formula  space group  method  NN Ti–Ti separation [Å]  NN Sc–Ti separation [Å]
ScTi₅  P6̄2m, #189  DFT (r2SCAN)  2.89  2.97